crystal  space group  case  theory  remark  result
HfO2  -  recoiling O atom, monoclinic baddeleyite structure, axes a < b < c, β = 99°, bonded to 4 Hf, 192-atom cell at 0 K, kicked about 3° off the line of one of its bonds, away from that neighbour, 43° from pointing at a bonded neighbour, 129° from the c axis, on a line that passes 0.9 Å from the O atom 3.7 Å ahead, one trajectory after a recoil of 35.7 eV  PBEsol on r2SCAN geometries  not checked against measurements  excess energy of the relaxed damaged cell over the undamaged cell 5.21 eV
La:HfO2 in the antipolar Pbca phase, 12.5 cation% La, with compensating V_O on 3.12% of O sites  -  epitaxial constraint: polar phase (111), biaxial strain 0%, orientation of lowest energy for this phase, 1 SQS, Hf28La4O62  DFT (LDA)  not checked against measurements  shortest axis of the pseudocubic unit cell 5.018 angstrom; intermediate pseudocubic lattice constant 5.104 angstrom; longest pseudocubic lattice parameter 5.218 angstrom
α-quartz SiO2(10-10) with 7.6 vicinal silanols per nm², after replacing 7.6 OH per nm² by Cl  -  1.31 nm² cell  RPBE//r2SCAN+rVV10  -  vacuum-level shift ΔE_vac from the unmodified surface, with the slab-interior potential as reference 0.30 eV
a-InGaO (In:Ga = 1:5)  -  O atom (bonded to 1 In and 2 Ga; 2.99 Å from the defect) at an O vacancy (charge +2; the missing O was bonded to 2 Ga; nearest metals Ga at 2.7 Å, Ga at 2.7 Å, Ga at 2.9 Å, Ga at 2.9 Å and Ga at 3.4 Å)  LAK on r2SCAN geometries  such values missed their lab check; a learned potential made the glass; includes a lasting rearrangement of the glass  C_Q(¹⁷O) 3.65 MHz
Ti3AlC(001)/a-HfO2/Ti3AlC(001) MIM structure  -  O atom (bonded to 1 Ti at 1.95 Å and 3 Hf at 2.03 to 2.70 Å; 2.8 Å from the defect's centre; 1.9 Å into the amorphous HfO2 from the electrode's outer plane) at interstitial N (0.3 Å outside the electrode's outer plane) in a stack  PBEsol ΔSCF on r2SCAN geometries  atoms' shifts narrowly missed their lab check; one small model of the interface; the stack's own moments are left out  O 1s binding energy shift with respect to the same atom without the defect -0.23 eV; O 1s core-level shift in the initial-state approximation, with respect to the same atom in the absence of the defect -0.27 eV; O 1s ΔBE, final-state part (with defect minus without, same atom) 0.04 eV
amorphous form of In2O3  -  In atom (bonded to 5 O; to 6 O without the defect; 2.55 Å from the defect) at an O vacancy (charge 0; the missing O was bonded to 3 In; nearest metals In at 1.8 Å, In at 2.0 Å, In at 2.6 Å, In at 3.5 Å and In at 3.8 Å)  LAK on r2SCAN geometries  such values missed their lab check, which had only other elements; a learned potential made the glass; the structure isn't a minimum in HSE06  C_Q (e²qQ/h) of ¹¹⁵In 275 MHz
fluorinated β-Ga2O3(010) with 11.6×10¹⁴ F/cm²  -  ligand transfer F* + TiCl4 → Cl* + TiFCl3, which hands Cl to a top Ga atom (originally bonded to 3 F and 2 O; already with 1 Cl in place of as many F), simulation cell with a 1.37 nm² cross-section parallel to the surface  rev-vdW-DF2//r2SCAN+rVV10  not checked against measurements; the surface is metastable, as it has a lower form  energy of the most stable bound configuration located relative to reactants at infinite separation -1.56 eV
aluminium arsenide  -  O on the As site complexed with a vacancy on the Al sublattice, defect charge of -2  DFT (r2SCAN)  -  average partial charge from Bader analysis of 3 aluminum atoms 2.6 Å away from the defect center 2.09 e; average partial charge from Bader analysis of 3 arsenic atoms 3.1 Å away from the defect center -1.81 e; average partial charge from Bader analysis of 4 arsenic atoms 3.9 Å away from the defect center -1.96 e; average partial charge from Bader analysis of 5 aluminum atoms 4.2 Å away from the defect center 1.96 e; average partial charge from Bader analysis of 3 arsenic atoms 4.8 Å away from the defect center -1.99 e
chlorinated rutile TiO2(110), with 2.6 terminal Cl and 2.6 bridging Cl per nm²  -  surface Ti atom (bonded to 5 O, and to F of the adsorbate; 2.2 Å below the adsorbate-free surface's top heavy atom) beside reacted F2 (split into 2 × F (on Ti)), adsorbate coverage of 0.87 per nm²  HSE06 ΔSCF on r2SCAN+rVV10 geometries  its lab check passed, but had no case like this; its calibration, in a metal, may not carry over; other products may be lower; less sure, as electrons probably drifted into a level that the hole pulls down; less sure for a transition metal in a compound  Ti 2p3/2 core-level binding energy (CLBE, from the surface's pre-adsorption vacuum level, aligned to one measured peak) 465.17 eV
α-aluminium oxide  -  Si on the Al site complexed with Si on the Al site, charge-state-specific ground-state geometry  hybrid DFT (HSE06)  not checked against measurements  lowest principal value of the defect elastic dipole, q = -2, Fermi energy at the valence-band maximum (expansion positive) 20.2 eV; median eigenvalue of Pij for q = -2 and EF = Ev (positive = lattice expansion) 42.5 eV; P_max(q = -2, EF = E_VBM), largest eigenvalue of the elastic dipole tensor (positive = expansion) 42.5 eV
the reaction CH3CH2OH* → CH2CH2OH* + H* on Ru(0001) precovered with 1.3 cod per nm²  -  1.59 nm² cell, cod: 1,5-cyclooctadiene  rev-vdW-DF2  -  C-H separation at the saddle point for the dissociating bond 1.51 angstrom; TS imaginary mode frequency with a frozen slab (absolute value) 959 1/cm; transition-state net Bader charge of the adsorbate -0.20 e; ZPE difference between transition state and initial state -0.16 eV
aluminium nitride  -  Os on the Al site, charge -1, spin 1, about C3v symmetry, nucleus: Al with 4 N at 1.87 to 1.93 Å, 3.27 Å from the atom with the most spin, mean of 3 alike  DD-PBE0 on HSE06 geometries  the isotropic part lacks core polarization  isotropic hyperfine parameter a for ²⁷Al 5.30 MHz; axial part b of the aluminum-27 hyperfine interaction (A∥ = A_iso + 2b) 0.48 MHz
polar orthorhombic (Pca21) ZrO2 with Ca on 6.25% of the cation sites and Nb on 12.5% of the cation sites  -  stress-free, one quasi-random Zr26Nb4Ca2O64 cell, single domain, axis 1 the long one and 3 along the polarization as counted from fluorite  r2SCAN+rVV10  not checked against measurements  piezoelectric stress constant e33 -1.46 C/m²; piezoelectric stress constant e31 -1.88 C/m²; piezoelectric stress constant e32 -1.94 C/m²; piezoelectric stress constant e15 -0.17 C/m²; piezoelectric stress constant e24 1.08 C/m²
product adduct in the gas-phase ligand-exchange reaction of MoO2(C2H5)Br with Zn(C2H5)2 to give MoO2(C2H5)2 and Zn(C2H5)Br  -  multiplicity: singlet  ωB97X-V  -  Mo–Br separation for the bond that undergoes scission in the reaction 3.03 angstrom; Mayer bond order (MBO) of the Mo–Br bond cleaved during the reaction 0.37; Zn–C separation for the bond that undergoes scission in the reaction 4.08 angstrom; Mayer bond order (MBO) of the Zn–C bond cleaved during the reaction 0.00; distance between the Mo and C atoms that become bonded in the reaction 2.15 angstrom; Mayer bond order of the Mo–C bond formed in the reaction 1.06
amorphous form of InGaZnO4  -  Zn atom (bonded to 4 O; 2.97 Å from the defect) at an O vacancy with one H 2.2 Å away (charge -1; as H on metal; the missing O was bonded to 1 Ga and 2 Zn; the metals nearest to the vacant site are Zn at 1.6 Å, Ga at 1.7 Å, Zn at 1.7 Å, Zn at 2.7 Å and Zn at 3.3 Å)  LAK on r2SCAN geometries  such values missed their lab check; a learned potential made the glass; it may ionize in a larger cell; metals trap two of the electrons, and in HSE06 such forms are almost never as stable as charge +1  ⁶⁷Zn C_Q 22.5 MHz
bare Ir(111)  -  band of the Ir-C stretch of CH2 bonded to C and Ir (one mode per cell) at the reacting site after the step ZnEt2 → ZnEt* + Et*, 1.0 nm² cell  rev-vdW-DF2  the product may have lower forms  ⟨d⟩ of the stretching bonds 2.139 angstrom
BN  F-43m  B on N's site, charge 0, spin 1, about Cs symmetry  hybrid DFT (HSE06)  the ground state is unsure  total spin-up minus spin-down population of the B atoms 1.53 electrons; total spin-up minus spin-down population of the N atoms 0.47 electrons
Ge(110), each top Ge atom capped by one H, after adsorption of 4.4 HF nm⁻²  -  simulation cell with a 1.36 nm² cross-section parallel to the surface  r2SCAN+rVV10  a rebuilt layer, which a real surface needn't reach; from a provisional projection  avg. ICOHP (Ge–Ge back bonds, intact), before modification, surface Ge binding 1 added H -5.26 eV; avg. ICOHP (Ge–Ge back bonds, intact), after modification, surface Ge bound to 1 added H -5.34 eV
a single F adatom on Pt(100)  -  -  transition-state theory on r2SCAN+rVV10  this method missed its lab check on barriers; a lower route may have been missed  hopping rate per path in the easiest direction at 25 °C 2.8e+08 s⁻¹; hopping rate per path in the easiest direction at 100 °C 2.4e+09 s⁻¹; hopping rate per path in the easiest direction at 250 °C 2.6e+10 s⁻¹; hopping rate per path in the easiest direction at 400 °C 9.9e+10 s⁻¹
rutile germanium oxide  -  Cr on the Ge site, total spin moment of 2 μB in the 0 charge state and 3 μB in the -1 charge state  HISS  this method missed its lab check  acceptor ionization energy (−/0) 1.68 eV; (−/0) defect level below the bottom of the conduction band 3.36 eV
oxygen interstitial near the heterointerface of an amorphous Al2O3 film on amorphous InGaZnO4  -  6.0 Å into the amorphous InGaZnO4 from interface 2, bonded to 2 O at charge +2, bonded to 1 Ga + 3 In + 1 Zn at charge -2, Fermi level at the VBM of amorphous InGaZnO4, against O2 molecules  HISS  one site in one model; includes a wider rearrangement of the stack; not converged with the cell's size; not checked against measurements  ΔHf (q = +2) -2.38 eV; ΔHf (q = -2) 5.51 eV
the aqueous cleavage of the Zn-O bond of Zn(OH)(H2O)2-OZn(OH)(H2O)2 (a cluster model of an oxide of In, Ga, Zn or Sn, such as IGZO or ITO) by acetic acid  -  3 further explicit waters, etchant at 1 mol/L, a path on which the metal first binds the new group  r2SCAN-D4/SMD//B3LYP-D4  this method missed its lab check; the change with temperature is unreliable; the metal has fewer neighbors than in many solids, so may react far more easily than its film; the metal may hold too few waters; ωB97M-V's barriers on metals are below measured ones; forms with a further bridge, which can be much lower, were left out  log10 of the reaction rate per bond in 1/s from the Eyring equation at 80 °C with 1 M etchant 8.2
Al(C2H5)(EtCp) adsorbed on Al/Ru-terminated RuAl(110)  -  -  RPBE//rev-vdW-DF2  the same calculation in rev-vdW-DF2 missed its lab check; an adsorbate's ring lies on the surface, and has nearly left its metal; some starts fell apart, so it may be short-lived  formation energy referenced to solid Al and gas-phase CH4 and H2 8.56 eV
Si(111) with one Cl bonded to every outermost Si atom  -  etch step (*Si)2SiCl2 + Cl(g) → (*Si)SiCl3 + *Si• (Cl• breaking the Si-Si back bond; once the site has reacted with 1 Cl2), simulation cell with a 1.15 nm² cross-section parallel to the surface  RPBE//r2SCAN+rVV10  not checked against measurements; an adsorbed atom starts beneath the surface; includes the strain of a crowded layer; without the halogen atom's spin-orbit coupling  ΔE_ads before reaction (negative if bound) -0.22 eV
amorphous In-Ga-Zn oxide (In:Ga:Zn = 3:2:1)  -  O atom (neighbours Ga at 1.86 Å (which has 4 O), In at 2.16 Å (5 O), In at 2.46 Å (6 O); 2.06 Å from the defect) at an O vacancy (charge +2; the missing O was bonded to 2 In and 1 Ga; nearest metals Ga at 2.1 Å, In at 2.4 Å, In at 2.4 Å, In at 3.5 Å and Ga at 3.7 Å)  r2SCAN ΔSCF  not checked against measurements; a learned potential made the glass; without the cell's charged background, about 0.2 eV higher per unit of positive charge  EB(O 1s) − ⟨EB(O 1s, defect-free film)⟩ 0.12 eV
YF3(010)  -  reaction Y* + 3 F* + 2 Si(CH3)3(OCH3)(g) → Y vacancy + YF(OCH3)2(g) + 2 SiF(CH3)3(g) at a top Y atom (originally bonded to 8 F), simulation cell with a 1.66 nm² cross-section parallel to the surface  HSE06-D3(BJ)//r2SCAN+rVV10  r2SCAN+rVV10 missed its lab check on which materials etch  overall reaction energy, normalised to the number of atoms removed 6.03 eV
reaction Cu(CF2C(O)CHC(CF3)O)* → Cu* + CF2C(O)CHC(CF3)O* on Al/Cu-terminated η2-CuAl(001) (axes b < c < a)  -  -  harmonic transition-state theory on optB88-vdW//rev-vdW-DF2  the same calculation in rev-vdW-DF2 missed its lab check on barriers; DFT didn't follow the whole path  log10 kf(200 °C) in s⁻¹ 7.6; log10 kf(300 °C) in s⁻¹ 8.5; log10 kf(400 °C) in s⁻¹ 9.2; log10 of the reverse reaction rate per site in s⁻¹ at unit coverages and 300 °C 6.0
the reaction SiHCl2* → SiHCl* + Cl* on Si/Ti-terminated C54-TiSi2(131) (axes a < b < c)  -  -  optB88-vdW//rev-vdW-DF2  the same calculation in rev-vdW-DF2 missed its lab check; no saddle, as the path falls straight to the products; the top lies below the separated reactants or products  maximum energy along the proposed reaction path, relative to the adsorbed reactant -0.01 eV
hafnon (hafnium(IV) silicate)  -  B on the Si site complexed with a vacancy on the O sublattice, charge 0, spin 1/2, about Cs symmetry, nucleus: B with 3 O at 1.39 Å, part of the defect, 4.13 Å from the atom with the most spin  hybrid DFT (HSE06)  in a test radical the isotropic part was over 25% off the all-electron value  ¹¹B isotropic HFCC -1.05 MHz; dipolar hyperfine coupling T of ¹¹B (A∥ = a_iso + 2T) 1.25 MHz
amorphous Ti35Al15N50 with one Ti atom replaced by Sn  -  site-averaged  DFT (r2SCAN)  not checked against measurements; a learned potential made the glass; some hops don't start from their lowest state; some hops end in hardly any well; sites were chosen for an easy hop of the host's atom  ΔE‡ for the hop into a neighboring Ti vacancy 0.69 eV
β-ZrF4(-111) slab  -  reaction Zr(C2H5)3* + F* → Zr vacancy + ZrF(C2H5)3(g) at a top Zr atom (originally bonded to 6 F), simulation cell with a 1.80 nm² cross-section parallel to the surface  r2SCAN+rVV10  not checked against measurements  ΔE_des of the etch product 1.65 eV
amorphous SiBCN (hydrogen content 8 at.%, cell composition Si28B24N54C8H10)  -  reaction Si-C + CH3OH → Si-OCH3 + H-C of one molecule with one Si-C bond, activated complex formed at one 1.9 Å bond taken as typical, where the attacked silicon bonds to 2 N and 2 C and the departing carbon to 2 B and 2 Si, making angles of 95°, 115° and 130° with the bond  r2SCAN+rVV10  the glass is a bond-switching model; other bonds change too; the attacked bond doesn't fully break  partial charge of the attacked silicon from Bader analysis 2.93 e; partial charge (Bader) on the leaving C -2.42 e; Bader charge on the O atom of the molecule -1.30 e; AIM charge on the hydrogen atom being transferred 0.34 e